At the harmonic transition-state theory on RPBE//rev-vdW-DF2 level, the reaction SiH4* → SiH3* + H* on Ni-terminated δ-Ni2Si(100) (axes b < a < c) precovered with 5.7 CO per nm² (1.05 nm² cell) (remark: the layer rearranges into a higher form than its reference, and a lower one may exist; it may split as it lands; no saddle was found on the path) shows a log10(kf/s⁻¹) at 200 °C of 11.8, a log10(kf/s⁻¹) at 300 °C of 12.1 and a log10(kf/s⁻¹) at 400 °C of 12.3.
According to r²SCAN, diffusion of the pair of substitutional As and a vacancy on Si sites along the (113) twin boundary in C54 TiSi2 (with a the shortest axis and c the longest) (remark: not checked against measurements) has a segregation energy relative to the same defect in bulk TiSi₂ (negative = favourable) of -1.78 eV.
According to HSE, Sn on Ga's site next to a vacancy of As in zinc-blende GaAs (space group F-43m) (net spin 0 μB at charge +2 and 1 μB at charge +1) (remark: one charge is never the lowest (negative U)) has a configuration-coordinate difference ΔQ between the q = +2 and q = +1 equilibrium geometries of 5.31 amu^½ Å and a largest atomic displacement between the +2 and +1 charge states of 0.57 Å.
According to r²SCAN+rVV10, the reaction In-O + H2S → In-SH + H-O of one molecule with one In-O bond in InGaZnO₄ (amorphous) (at one 2.13 Å bond picked as typical, with the attacked In bonded to 6 O, and the leaving O to 1 Ga and 2 In at angles of 98° and 136° to the bond) (remark: a learned potential made the glass; the molecule falls apart with no barrier) has a calculated Γ-point electronic gap of the cell in the reaction's final state of 1.38 eV.